## YAuSnSeS2 (Cmcm)
r2SCAN+rVV10 results
first-order pressure coefficient of the electronic gap: -133 meV/GPa
calculated volume deformation potential of the band gap a_V: 5.96 eV
calculated slope of the minimum direct gap vs. ln(V/V_0): 3.33 eV
K: 44.9 GPa

## Dy₄FNa₅O₁₆Si₄ (I4̄)
r²SCAN results
remark: 4f levels left out
first-order pressure coefficient of the electronic gap: 59.6 meV/GPa
calculated volume deformation potential of the band gap a_V: -7.12 eV
calculated slope of the minimum direct gap vs. ln(V/V_0): -7.40 eV
K: 119 GPa

## BiK₃O₃ (I4̄3m)
r²SCAN results
first-order pressure coefficient of the electronic gap: -10.5 meV/GPa
calculated volume deformation potential of the band gap a_V: 0.31 eV
calculated slope of the minimum direct gap vs. ln(V/V_0): 0.33 eV
K: 29.3 GPa

## delta-calcium tellurite
r2SCAN+rVV10 results
first-order pressure coefficient of the electronic gap: 12.5 meV/GPa
calculated volume deformation potential of the band gap a_V: -0.35 eV
calculated slope of the minimum direct gap vs. ln(V/V_0): -0.35 eV
K: 27.8 GPa